{"compound": "interstitial N at the coincidence interface of B20 CoSi(001) with two sheets of graphene", "system": "area per solute 0.77 nm², commensurate at 4:15 surface cells, twist angle of 15°, in-plane strains of 0.8% and -3% in the graphene", "method": "r2SCAN+rVV10", "remark": "not checked against measurements; an idealized interface, with no sites tried inside the graphene; r2SCAN probably overstates its magnetism; may not be fully relaxed; the host has moments that may be an artifact; the interface was relaxed in a higher electronic state", "free-surface segregation energy from an interstitial site in bulk CoSi (negative if bound) (solute on the graphene fracture surface) [eV]": 1.59}
{"compound": "Sc-terminated ScSi(010) with one Si atom 0.4 Å below the surface replaced by Ge", "system": "axis convention c < a < b", "method": "rev-vdW-DF2", "remark": "this method missed its lab check on pure metals; run without spin, though it may be magnetic; reference state: run without spin, though it may be magnetic", "segregation energy relative to the equivalent site 5.4 Å below the surface (negative if this site is favored) [eV]": -0.15}